First-principles data

hydroxylated α-cristobalite SiO2(101) (single silanols, 4.9 OH/nm²), O atom (in a molecule with no bond to the surface; bonded to H and O; accepting an H bond from O, donating an H bond to O) of intact adsorbed H2O2, coverage 0.61 per nm² by r²SCAN on r²SCAN+rVV10 geometries → Q_Bader of O (ground state) -0.65 e
bare monoclinic HfO2(-111), O atom (bonded to H and C, and to Hf of the surface) of intact adsorbed hexafluoroacetylacetone (enol), coverage 0.76 per nm² by r²SCAN on r²SCAN+rVV10 geometries (remark: at best metastable, as a reacted form is lower) → Q_Bader of O (ground state) -1.17 e, q_Bader(O) with the core hole (hole charge included) -0.74 e, number of electrons gained by the adsorbate on core-hole formation from Bader analysis, which overestimates the charge transfer 0.21